[DFT-HSE06] aluminium nitride (AlN), point defect Hg_Al, charge 0, spin 1/2, about C3v symmetry, nucleus: Hg with 4 N at 2.16 to 2.27 Å, part of the defect, 2.27 Å from the atom with the most spin (remark: the isotropic part lacks core polarization): smallest principal ¹⁹⁹Hg hyperfine interaction constant by absolute value = -1056 MHz, principal ¹⁹⁹Hg hyperfine coupling of middle magnitude = -1452 MHz, ¹⁹⁹Hg principal hyperfine constant A3 (largest in magnitude) = -1452 MHz